rhombohedral ordered In0.4Ga0.2Al0.4N [R3m] was studied in rVV10, where its calculated energy gap equals 0.60 eV. Within PET-MAD-S 1.6+D3(BJ) (machine-learned potential), tetragonal NaAgSe [P4/nmm] is found to have a V/N of 22.8 Å^3/atom.